Calculated properties

* In (I4/mmm), (111) top surface, current in that plane and perpendicular to [1-10], single crystal with fully diffuse surfaces: r2SCAN + a Boltzmann size-effect model (remark: not checked against measurements) resistivity of a 5 nm wide square wire at 295 K 25.3 μΩ·cm, resistivity of a 10 nm wide square wire at 295 K 17.3 μΩ·cm, resistivity of a 20 nm wide square wire at 295 K 13.5 μΩ·cm
* L12 Al3Lu (Pm-3m), (001) surface orientation, in-plane transport direction orthogonal to [100], no grain boundaries, purely diffuse surface scattering: r2SCAN + a Boltzmann size-effect model (remark: not checked against measurements; its bulk resistivity comes from a calculation that missed its lab check) resistivity of a 5 nm wide square wire at 295 K 38.9 μΩ·cm, resistivity of a 10 nm wide square wire at 295 K 22.6 μΩ·cm, resistivity of a 20 nm wide square wire at 295 K 14.4 μΩ·cm
* NiSi2 (Fm-3m), (111) top surface, current along [10-1], single crystal with fully diffuse surfaces: r2SCAN + a Boltzmann size-effect model (remark: not checked against measurements; its bulk resistivity comes from a calculation that missed its lab check) resistivity of a 5 nm wide square wire at 295 K 43.8 μΩ·cm, resistivity of a 10 nm wide square wire at 295 K 27.4 μΩ·cm, resistivity of a 20 nm wide square wire at 295 K 19.2 μΩ·cm
* δ′-Al3Li (Pm-3m), (001) top surface, current in that plane and perpendicular to [100], single crystal with fully diffuse surfaces: r2SCAN + a Boltzmann size-effect model (remark: not checked against measurements; its bulk resistivity comes from a calculation that missed its lab check) resistivity of a 5 nm wide square wire at 295 K 21.8 μΩ·cm, resistivity of a 10 nm wide square wire at 295 K 13.1 μΩ·cm, resistivity of a 20 nm wide square wire at 295 K 8.65 μΩ·cm
* ZrNi2Si2 (I4/mmm), (101) top surface, current in that plane and perpendicular to [010], single crystal with fully diffuse surfaces: r2SCAN + a Boltzmann size-effect model (remark: not checked against measurements; its bulk resistivity comes from a calculation that missed its lab check) resistivity of a 5 nm wide square wire at 295 K 22.6 μΩ·cm, resistivity of a 10 nm wide square wire at 295 K 16.0 μΩ·cm, resistivity of a 20 nm wide square wire at 295 K 12.7 μΩ·cm
* B2 MgAg (Pm-3m), no grain boundaries, completely diffuse surface scattering, orientation average: r2SCAN + a Boltzmann size-effect model (remark: not checked against measurements; its bulk resistivity comes from a calculation that missed its lab check) resistivity of a 5 nm wide square wire at 295 K 21.9 μΩ·cm, resistivity of a 10 nm wide square wire at 295 K 12.8 μΩ·cm, resistivity of a 20 nm wide square wire at 295 K 8.19 μΩ·cm, resistivity of a 50 nm wide square wire at 295 K 5.38 μΩ·cm
* L10 PdZn (P4/mmm), averaged over orientations, single crystal with fully diffuse surfaces: RPBE + a Boltzmann size-effect model (remark: not checked against measurements; its bulk resistivity comes from a calculation that missed its lab check) resistivity of a 5 nm wide square wire at 295 K 30.3 μΩ·cm, resistivity of a 10 nm wide square wire at 295 K 17.5 μΩ·cm, resistivity of a 20 nm wide square wire at 295 K 10.9 μΩ·cm, resistivity of a 50 nm wide square wire at 295 K 6.96 μΩ·cm
* body-centered cubic vanadium, (001) surface orientation, in-plane transport direction orthogonal to [100], no grain boundaries, purely diffuse surface scattering: r2SCAN + a Boltzmann size-effect model (remark: not checked against measurements; the mean free path is too short for Boltzmann transport to be reliable) resistivity of a 5 nm wide square wire at 295 K 37.1 μΩ·cm, resistivity of a 10 nm wide square wire at 295 K 33.1 μΩ·cm, resistivity of a 20 nm wide square wire at 295 K 31.2 μΩ·cm
* tetragonal CuAuSn (I4/mmm), (001) single crystal, transport along [100], fully diffuse surface scattering (p = 0): r2SCAN + a Boltzmann size-effect model (remark: not checked against measurements; its bulk resistivity comes from a calculation that missed its lab check) resistivity of a 5 nm wide square wire at 295 K 28.4 μΩ·cm, resistivity of a 10 nm wide square wire at 295 K 18.5 μΩ·cm, resistivity of a 20 nm wide square wire at 295 K 13.5 μΩ·cm
* L12 TaRh3 (Pm-3m), no grain boundaries, completely diffuse surface scattering, orientation average: PBEsol + a Boltzmann size-effect model (remark: not checked against measurements; its bulk resistivity comes from a calculation that missed its lab check) resistivity of a 5 nm wide square wire at 295 K 27.2 μΩ·cm, resistivity of a 10 nm wide square wire at 295 K 17.7 μΩ·cm, resistivity of a 20 nm wide square wire at 295 K 12.8 μΩ·cm, resistivity of a 50 nm wide square wire at 295 K 9.79 μΩ·cm
* B19 MoIr (Pmma), (011) single crystal, transport along [100], fully diffuse surface scattering (p = 0): r2SCAN + a Boltzmann size-effect model (remark: not checked against measurements; its bulk resistivity comes from a calculation that missed its lab check; the phonons aren't converged) resistivity of a 5 nm wide square wire at 295 K 22.7 μΩ·cm, resistivity of a 10 nm wide square wire at 295 K 17.2 μΩ·cm, resistivity of a 20 nm wide square wire at 295 K 14.2 μΩ·cm
* B1 yttrium monosulfide, no grain boundaries, completely diffuse surface scattering, orientation average: PBEsol + a Boltzmann size-effect model (remark: not checked against measurements; its bulk resistivity comes from a calculation that missed its lab check) resistivity of a 5 nm wide square wire at 295 K 37.6 μΩ·cm, resistivity of a 10 nm wide square wire at 295 K 27.5 μΩ·cm, resistivity of a 20 nm wide square wire at 295 K 22.6 μΩ·cm, resistivity of a 50 nm wide square wire at 295 K 20.0 μΩ·cm
* tetragonal dicopper antimonide (P4/nmm), (100) single crystal, transport along [010], fully diffuse surface scattering (p = 0): r2SCAN + a Boltzmann size-effect model (remark: not checked against measurements; its bulk resistivity comes from a calculation that missed its lab check) resistivity of a 5 nm wide square wire at 295 K 29.2 μΩ·cm, resistivity of a 10 nm wide square wire at 295 K 18.8 μΩ·cm, resistivity of a 20 nm wide square wire at 295 K 13.5 μΩ·cm
* hexagonal Mg2Cu3Si (P63/mmc), (11-20) single crystal, transport along [0001], fully diffuse surface scattering (p = 0): r2SCAN + a Boltzmann size-effect model (remark: not checked against measurements; its bulk resistivity comes from a calculation that missed its lab check) resistivity of a 5 nm wide square wire at 295 K 16.9 μΩ·cm, resistivity of a 10 nm wide square wire at 295 K 10.7 μΩ·cm, resistivity of a 20 nm wide square wire at 295 K 7.52 μΩ·cm
* orthorhombic LaPt (Cmcm), no grain boundaries, completely diffuse surface scattering, orientation average: r2SCAN + a Boltzmann size-effect model (remark: not checked against measurements; its bulk resistivity comes from a calculation that missed its lab check) resistivity of a 5 nm wide square wire at 295 K 43.3 μΩ·cm, resistivity of a 10 nm wide square wire at 295 K 31.0 μΩ·cm, resistivity of a 20 nm wide square wire at 295 K 24.9 μΩ·cm, resistivity of a 50 nm wide square wire at 295 K 21.5 μΩ·cm
* orthorhombic Ni5Ga3 (Cmmm), averaged over crystallographic orientations, no grain boundaries, Fuchs-Sondheimer p = 0, b > a: PBEsol + a Boltzmann size-effect model (remark: not checked against measurements; its bulk resistivity comes from a calculation that missed its lab check) resistivity of a 5 nm wide square wire at 295 K 39.9 μΩ·cm, resistivity of a 10 nm wide square wire at 295 K 26.6 μΩ·cm, resistivity of a 20 nm wide square wire at 295 K 19.8 μΩ·cm, resistivity of a 50 nm wide square wire at 295 K 15.9 μΩ·cm
* hexagonal LuOs2 (P63/mmc), (0001) single crystal, transport along [11-20], fully diffuse surface scattering (p = 0): r2SCAN + a Boltzmann size-effect model (remark: not checked against measurements; its bulk resistivity comes from a calculation that missed its lab check; the mean free path is too short for Boltzmann transport to be reliable) resistivity of a 5 nm wide square wire at 295 K 146 μΩ·cm, resistivity of a 10 nm wide square wire at 295 K 131 μΩ·cm, resistivity of a 20 nm wide square wire at 295 K 123 μΩ·cm
* cubic Au3Cd (Pm-3m), no grain boundaries, completely diffuse surface scattering, orientation average: RPBE + a Boltzmann size-effect model (remark: not checked against measurements; its bulk resistivity comes from a calculation that missed its lab check) resistivity of a 5 nm wide square wire at 295 K 25.1 μΩ·cm, resistivity of a 10 nm wide square wire at 295 K 16.0 μΩ·cm, resistivity of a 20 nm wide square wire at 295 K 11.5 μΩ·cm, resistivity of a 50 nm wide square wire at 295 K 8.80 μΩ·cm
* hcp lead (P63/mmc), (10-10) surface orientation, in-plane transport direction orthogonal to [-12-10], no grain boundaries, purely diffuse surface scattering: r2SCAN + a Boltzmann size-effect model (remark: not checked against measurements; the phonons aren't converged; the lattice has imaginary phonons at 295 K in one or more functionals) resistivity of a 5 nm wide square wire at 295 K 34.2 μΩ·cm, resistivity of a 10 nm wide square wire at 295 K 29.8 μΩ·cm, resistivity of a 20 nm wide square wire at 295 K 27.3 μΩ·cm
* Mg (I4/mmm), (101) top surface, current along [11-1], single crystal with fully diffuse surfaces: r2SCAN + a Boltzmann size-effect model (remark: not checked against measurements; in this method it relaxed into a higher symmetry; the lattice has imaginary phonons at 295 K in one or more functionals) resistivity of a 5 nm wide square wire at 295 K 19.1 μΩ·cm, resistivity of a 10 nm wide square wire at 295 K 11.3 μΩ·cm, resistivity of a 20 nm wide square wire at 295 K 7.22 μΩ·cm
* PtAg3 (Pm-3m), averaged over orientations, single crystal with fully diffuse surfaces: RPBE + a Boltzmann size-effect model (remark: not checked against measurements; its bulk resistivity comes from a calculation that missed its lab check) resistivity of a 5 nm wide square wire at 295 K 25.2 μΩ·cm, resistivity of a 10 nm wide square wire at 295 K 14.3 μΩ·cm, resistivity of a 20 nm wide square wire at 295 K 8.74 μΩ·cm, resistivity of a 50 nm wide square wire at 295 K 5.31 μΩ·cm
* MgZn2-type ScRu2, (10-11) single crystal, transport along [-12-10], fully diffuse surface scattering (p = 0): r2SCAN + a Boltzmann size-effect model (remark: not checked against measurements; its bulk resistivity comes from a calculation that missed its lab check) resistivity of a 5 nm wide square wire at 295 K 100 μΩ·cm, resistivity of a 10 nm wide square wire at 295 K 86.8 μΩ·cm, resistivity of a 20 nm wide square wire at 295 K 80.3 μΩ·cm
* beta-lithium aluminide, (001) surface orientation, in-plane transport direction orthogonal to [110], no grain boundaries, purely diffuse surface scattering: r2SCAN + a Boltzmann size-effect model (remark: not checked against measurements; its bulk resistivity comes from a calculation that missed its lab check) resistivity of a 5 nm wide square wire at 295 K 120 μΩ·cm, resistivity of a 10 nm wide square wire at 295 K 80.9 μΩ·cm, resistivity of a 20 nm wide square wire at 295 K 60.0 μΩ·cm
* titanium tin carbide MAX phase, (10-10) single crystal, transport along [-12-10], fully diffuse surface scattering (p = 0): r2SCAN + a Boltzmann size-effect model (remark: not checked against measurements; its bulk resistivity comes from a calculation that missed its lab check) resistivity of a 5 nm wide square wire at 295 K 26.3 μΩ·cm, resistivity of a 10 nm wide square wire at 295 K 18.5 μΩ·cm, resistivity of a 20 nm wide square wire at 295 K 14.6 μΩ·cm